Calculated properties

compound  system  functional  remark  optical charge-transition level from charge 0 to -1, relative to the 4H-SiC VBM [eV]  reorganization energy in the final charge state, q = 0 → -1 [eV]  optical charge-transition level from charge -1 to 0, relative to the 4H-SiC VBM [eV]  reorganization energy in the final charge state, q = -1 → 0 [eV]  ΔQ (0/-1) [amu^½ Å]
interstitial carbon close to the interface of SiO2 with the (1-100) face of 4H-SiC  6.2 Å deep in the 4H-SiC at interface 2, +2 charge state bonded to 1 C + 2 Si, -2 charge state bonded to 4 Si  HSE06 hybrid DFT  one site in one model; its depth differs with its charge; this method missed its lab check; includes rebonding  3.11  0.82  1.72  0.57  10.3